First-principles data

formula & space group & method & result \\
\hline
orthorhombic In$_{3}$Ir$_{2}$Sr & Cmcm & DFT-r2SCAN & interband ε2 (3 eV) 8.0; interband ε2 (5 eV) 8.3 \\
Mg5AuIn & P4/mmm & DFT-r2SCAN & unscreened plasma energy of free electrons 6.03 eV; least unscreened plasma energy over polarisations 5.47 eV; lowest plasmon 10.85 eV; plasmonic quality −ε1/ε2 at 633 nm 0.68; sunlight absorbed by an opaque piece 27 %; daylight through a 10 nm film 17 % \\
Hf2Nb4Ga3C3 & C2/c & DFT-r2SCAN & states at the Fermi level per eV per atom of its element (Hf 5d) 0.32; states at the Fermi level per eV per atom of its element (Nb 4d) 0.52; states at the Fermi level per eV per atom of its element (Ga 4s) 0.009; states at the Fermi level per eV per atom of its element (Ga 4p) 0.15; states at the Fermi level per eV per atom of its element (C 2p) 0.060 \\
monoclinic Cu$_{4}$O$_{5}$Pt & P2/m & DFT-r2SCAN & mean electron effective mass 3.10 m_e \\